Task: estimate the optB88-vdW on rev-vdW-DF2 geometries result for an ordered monolayer of C6H6O (R-OH → RO* + ½ H2, R = phenyl) on Cu(111) (clean surface) (remark: this kind of calculation missed its lab check).
Answer: molecular areal density of lowest energy per molecule (candidates 3.64, 4.55 and 5.21) 4.55 molecules/nm²

Task: estimate the optB88-vdW on rev-vdW-DF2 geometries result for an ordered monolayer of the alcohol C4H10O (R-OH → RO* + H*, R = butyl, H* on a surface anion) on pristine (0001) face of the α polymorph of Al2O3 (remark: this kind of calculation missed its lab check; at one density or more, protons moved, so the layer isn't quite the equation's product; at one density or more, a surface atom has sunk, which raises the work function, and another form may be as low).
Answer: molecular areal density of lowest energy per molecule (candidates 2.56, 3.41 and 5.11) 2.56 molecules/nm²

Task: estimate the rev-vdW-DF2 result for an ordered monolayer of the sulfonic acid C12H26O3S (R-SO3H → RSO3* + ½ H2, R = dodecyl) on W(110) (clean surface) (remark: this kind of calculation missed its lab check).
Answer: molecular areal density of lowest energy per molecule (candidates 3.54, 4.04 and 4.72) 4.72 molecules/nm²

Task: estimate the r2SCAN+rVV10 on rev-vdW-DF2 geometries result for an ordered monolayer of the thiol C10H5F17S (R-SH → RS* + H*, R = 1H,1H,2H,2H-perfluorodecyl, H* on a surface anion) on unmodified HfO2(001) in the monoclinic phase (remark: this kind of calculation missed its lab check).
Answer: molecular areal density of lowest energy per molecule (candidates 1.9, 2.53 and 3.79) 1.90 molecules/nm²

Task: estimate the BEEF-vdW on rev-vdW-DF2 geometries result for an ordered monolayer of the carboxylic acid C5H10O2 (R-COOH → RCOO* + ½ H2, R = butyl) on Ag(111) (clean surface) (remark: this kind of calculation missed its lab check).
Answer: molecular areal density of lowest energy per molecule (candidates 3.97, 4.63 and 5.56) 3.97 molecules/nm²

Q: What does rev-vdW-DF2 give for an ordered monolayer of the phosphonic acid C11H25O4P (R-PO(OH)2 → RPO3H* + H*, R = 11-hydroxyundecyl, H* on a surface anion) on unmodified WO3(001) in the monoclinic phase (remark: this kind of calculation missed its lab check; at one density or more, protons moved, so the layer isn't quite the equation's product)?
A: The surface coverage giving the lowest energy per molecule, out of 1.84 and 3.69 is 1.84 molecules/nm².

Task: estimate the rev-vdW-DF2 result for an ordered monolayer of the phosphonic acid C12H24F3O3P (R-PO(OH)2 → RPO3H* + H*, R = 12,12,12-trifluorododecyl, H* on a surface anion) on pristine Cu2O(111) (remark: this kind of calculation missed its lab check; a non-stoichiometric surface may be more stable; at one density or more, includes a rearrangement of the surface; at one density or more, a proton has passed between the heads, so the equation gives their average form).
Answer: surface coverage giving the lowest energy per molecule, out of 2.15 and 3.23 2.15 molecules/nm²

Task: estimate the r2SCAN+rVV10 on rev-vdW-DF2 geometries result for an ordered monolayer of the carboxylic acid C5H10O2 (R-COOH → RCOO* + ½ H2, R = butyl) on pristine TiN(100) (remark: this kind of calculation missed its lab check).
Answer: molecular areal density of lowest energy per molecule (candidates 3.2, 3.74 and 4.48) 3.20 molecules/nm²